ordered HfPtSe1.5S2.5, two-dimensional (2D) nanosheet | r2SCAN+rVV10 (remark: doubtful: it includes the strain energy of another functional's geometry) | mixing enthalpy ΔH_mix with respect to HfPtSe4 and HfPtS4 in the same 2D structure: -20.60 meV/atom
ordered HfPtSe3.5S0.5, two-dimensional (2D) nanosheet | HSE06 hybrid DFT (remark: doubtful: it includes the strain energy of another functional's geometry) | mixing enthalpy ΔH_mix with respect to HfPtSe4 and HfPtS4 in the same 2D structure: 6.687 meV/atom